DFT results

With PET-OMat-S (machine-learned potential), we obtain for a (101̄0)-oriented surface of Sr₂MgS₃ in P3̄m1 (3.5 Å thick layer) a surface energy γ of 0.84 J m-2.